Compound & Space group & System & Functional & Remark & Result \\
\hline
ordered ZnSe$_{0.125}$Te$_{0.875}$ & Pmm2 & - & PBEsol & - & mean atomic volume 27.2 Å^3/atom \\
(100)-oriented Co$_2$PrSi$_2$ surface & I4/mmm & 3.9 Å thick & MS-PBEl & doubtful & work function φ 3.87 eV \\
Hf4Cu4Sn2Si2AsP3 & Fmm2 & - & r2SCAN & - & mixing enthalpy with respect to P-4m2 Hf$_2$Cu$_2$SnSiAs$_2$ and P-4m2 Hf$_2$Cu$_2$SnSiP$_2$ 2.773 meV atom⁻¹ \\
Bi4SO3Te2 & C222 & - & PBEsol & doubtful: the cell and its end members may not have kept one structure & mixing enthalpy with respect to I4/mmm Bi$_2$O$_2$Te and I4/mmm Bi$_2$S$_2$Te 86.98 meV atom⁻¹ \\
InSc & P4/mmm & Hf atom occupying a Sc lattice site, 1 out of 16 & PBEsol & - & density of states N(E) averaged over approximately E$_F$ ± 0.4 eV 0.872 states/eV per atom \\
ZrAg$_3$NaSe$_2$S$_2$ & Cmm2 & - & HSE06 & - & G$_{Hill}$ 12.65 GPa; isotropic Young's modulus in the Voigt–Reuss–Hill (VRH) scheme 33.24 GPa; mixing enthalpy with respect to P-43m NaAg$_3$ZrSe$_4$ and P-43m NaAg$_3$ZrS$_4$ -1.112 meV atom⁻¹; isotropic Poisson ratio (VRH) 0.314; polycrystalline P-wave velocity 3.218 km s⁻¹; isotropic aggregate V$_S$ 1.677 km s⁻¹ \\
TlHSnF6 & P1 & In substituting for Sn, 1 in 4 & HSE06 & - & calculated widest gap in the density of states around E$_F$ 3.070 eV; calculated energy of the lowest unoccupied state relative to the highest occupied state 1.434 eV; total spin moment per cell 1 Bohr magnetons; maximum local spin moment 0.511 Bohr magnetons \\
(100)-oriented ordered Cd$_{0.2}$Hg$_{0.4}$Zn$_{0.4}$Se surface & Imm2 & 8.3 Å thick & HSE06 & - & electron affinity 4.24 eV \\